Simulation summary

crystal	system	functional	B–N distance to the leaving group [Å]	modulus of the imaginary frequency ωi [cm⁻¹]
fifth transition state in the aqueous cleavage of the B-N bond of B(NH2)(OH)-NHB(NH2)2 (a cluster model of boron nitride) by water	3 further explicit waters, in pure water, associative path; at this point: B-N breaks	B3LYP-D4/C-PCM	2.105	283